amorphous TaB2 with one Ta atom replaced by La, avg. over sites; PBEsol on r²SCAN geometries (remark: not checked against measurements; a learned potential made the glass; other atoms move most in some hops; some hops differ from the host atom's; only 2 sites gave a value; sites were chosen for an easy hop of the host's atom); vacancy-assisted diffusion activation energy measured from the Ta self-diffusion value (difference of migration barriers, less the binding to the vacancy): -1.86 eV
amorphous Ta50N32O18 with one Ta atom replaced by Sb, avg. over sites; RPBE on r²SCAN geometries (remark: not checked against measurements; a learned potential made the glass; other atoms move most in some hops; some hops differ from the host atom's; only 2 sites gave a value; sites were chosen for an easy hop of the host's atom); vacancy-assisted diffusion activation energy measured from the Ta self-diffusion value (difference of migration barriers, less the binding to the vacancy): -0.23 eV